tetragonal SrBaCs2Te2F2 (P4mm, tetragonal) was studied in vdW-DF3-opt2 (remark: doubtful: the cell and its end members may not have kept one structure), where its energy of mixing from CsBaTeF and CsSrTeF in the P4/nmm structure equals 5.056 meV/atom.